Calculated properties

Calculations on NiFe [No. 123] (+4.5% shear strain between [001] and [110]) with PBE yield an average DOS within approximately ±0.2 eV of the Fermi level of 1.152 states/eV per atom, a spin polarization around the Fermi energy of -57.09 %, a highest spin magnetic moment among all atomic sites of 2.514 Bohr magnetons, an elastic strain energy of 5.564 meV/atom and a tangential stress of 3.638 GPa. In the lab, unstrained Fe0.5Ni0.5 (alloy, Fm-3m) shows an ordered moment of 2.6 μB (for Fe, neutron diffraction and magnetometry).

With PBEsol, we obtain for alpha-Ga (-3.6% biaxial strain in the (001) plane) an average DOS within approximately ±0.2 eV of the Fermi level of 0.218 states/eV per atom, an elastic strain energy of 20.20 meV/atom and a direction-averaged in-plane stress σ_ip (positive for tension) of -4.845 GPa.

Calculations on CoPd [No. 166] (+1.5% biaxial strain in the (10-10) plane, other dimensions held) with PBE yield an average DOS within approximately ±0.2 eV of the Fermi level of 1.228 states/eV per atom, a mean carrier speed at the Fermi energy of 3.271 10⁵ m/s, a spin polarization around the Fermi energy of -76.28 %, a highest spin magnetic moment among all atomic sites of 1.958 Bohr magnetons, an elastic strain energy of 7.471 meV/atom and a direction-averaged in-plane stress σ_ip (positive for tension) of 5.743 GPa. As measured, unstrained CoPd (phase not stated) has an ordered moment of 2 μB (for Co, neutron diffraction).

With PBE, we obtain for HfNbC2 [No. 123] (+0.8% biaxial strain in the (100) plane) an average DOS within approximately ±0.2 eV of the Fermi level of 0.309 states/eV per atom, a mean carrier speed at the Fermi energy of 6.913 10⁵ m/s, an elastic strain energy of 2.719 meV/atom and a direction-averaged in-plane stress σ_ip (positive for tension) of 4.628 GPa.

With PBE, we obtain for SrTaTe3 [P63/mmc] an average DOS within approximately ±0.2 eV of the Fermi level of 0.434 states/eV per atom.

Calculations on cubic YSn3 with r2SCAN (remark: doubtful) yield an average DOS within approximately ±0.2 eV of the Fermi level of 0.465 states/eV per atom.

With PBE, we obtain for Cr3NbN4 [No. 123] (on the lattice of Ti3NbN4) (remark: doubtful) an average DOS within approximately ±0.2 eV of the Fermi level of 0.910 states/eV per atom and a highest spin magnetic moment among all atomic sites of 2.165 Bohr magnetons.

Calculations on MnFeNi6 [P4/mmm] (+0.5% biaxial strain in the (001) plane) with SCAN yield an average DOS within approximately ±0.2 eV of the Fermi level of 0.436 states/eV per atom, a spin polarization around the Fermi energy of -33.52 % and a highest spin magnetic moment among all atomic sites of 3.623 Bohr magnetons.

Calculations on ZrTa [No. 164] with r2SCAN yield an average DOS within approximately ±0.2 eV of the Fermi level of 1.551 states/eV per atom and a mean carrier speed at the Fermi energy of 2.789 10⁵ m/s.

With rSCAN, we obtain for a 2D sheet of WHfSe4 an average DOS within approximately ±0.2 eV of the Fermi level of 0.417 states/eV per atom.

Calculations on antiperovskite Co3SnC [No. 221] with LDA yield an average DOS within approximately ±0.2 eV of the Fermi level of 1.028 states/eV per atom, a spin polarization around the Fermi energy of 9.91 % and a highest spin magnetic moment among all atomic sites of 0.292 Bohr magnetons.

Calculations on ZrNbN2 [No. 187] (+3% biaxial strain in the (0001) plane, other dimensions held) with LDA yield an average DOS within approximately ±0.2 eV of the Fermi level of 0.458 states/eV per atom, a mean carrier speed at the Fermi energy of 4.080 10⁵ m/s, an elastic strain energy of 42.38 meV/atom and a direction-averaged in-plane stress σ_ip (positive for tension) of 19.75 GPa.